First-principles data

[r²SCAN] Ta8Co (space group I4/mmm), (110) surface, d_slab = 20.3 Å: mean nearest-neighbor separation = 2.743 Å, film thickness t from the outermost nuclear positions = 18.05 Å, smallest interatomic separation = 2.566 Å
[HSE] CdHgSSe (space group P3m1), (11-20) surface, 8.5 Å film: calculated bandgap = 2.08 eV
[PET-OMAD-S (machine-learned potential)] Ti2WCu (space group P4/mmm): lowest zone-center optical phonon frequency (negative if imaginary) = 140.3 1/cm
[r²SCAN] YScCu (space group I4mm), neutral Sc vacancy, 27-atom cell: average outward displacement of the defect's nearest neighbors = 0.361 Å, displacement d_max of the most displaced host atom = 2.558 Å
[r²SCAN] ZnSnO3 (space group Pnc2), (010) surface, d_slab = 15.6 Å: E_vac − E_CBM = 4.69 eV
[HSE] SnZnGe2O6 (space group R3): DOS near E_F (about ±0.4 eV) = 0.058 states/eV per atom
[GGA-PBEsol] MoP2 (space group Cmc2_1), substitutional Gd impurity at the Mo site, 1 in every 12 substituted: substitution energy E_sub = 1.33 eV
[GGA-PBEsol] Sr2CdTeO6 (space group C2/m), (010) surface, d_slab = 11.5 Å: E_vac − E_CBM = 4.78 eV
[GGA-PBEsol] La2NiCdSb4 (space group P-4m2): DOS near E_F (about ±0.4 eV) = 0.442 states/eV per atom
[HSE] ZnBi2F8 (space group C2/m): ΔE_f = -2.45 eV per atom
[r²SCAN] Ti3MoRu2 (space group P4/mmm), Fe substituting for Ru, 1 in 8: substitution energy E_sub = 1.45 eV
[r²SCAN] LiZrPtGa (space group F-43m), (110) surface, d_slab = 6.7 Å: mean nearest-neighbor separation = 2.617 Å, film thickness t from the outermost nuclear positions = 7.101 Å, smallest interatomic separation = 2.535 Å
[r²SCAN] Sc6Sb5Se (space group C2/m), (010) surface, d_slab = 12.2 Å: work function = 4.20 eV
[PET-MAD-S 1.6 (machine-learned potential)] In6AlP7 (space group R3m): Voigt–Reuss–Hill shear modulus = 31.48 GPa, aggregate Young's modulus Y (VRH) = 81.56 GPa, single-crystal elastic constant C11 = 115.6 GPa, single-crystal elastic constant C12 = 45.64 GPa, single-crystal elastic constant C13 = 37.57 GPa, single-crystal elastic constant C33 = 125.8 GPa
[HSE] TiMo2 (space group I4/mmm), (110) surface, d_slab = 8.8 Å: calculated bandgap = 0.00 eV
[MACE-MPA-0 (machine-learned potential)] Hf2PdP2 (space group P6_3/mmc): Voigt–Reuss–Hill shear modulus = 49.91 GPa, aggregate Young's modulus Y (VRH) = 137.2 GPa, single-crystal elastic constant C11 = 256.3 GPa, single-crystal elastic constant C12 = 197.3 GPa, single-crystal elastic constant C13 = 145.1 GPa, single-crystal elastic constant C33 = 198.4 GPa